DFT results

LaWB4 (space group P6/mmm, #191) by r2SCAN meta-GGA => volume 11 Å3/atom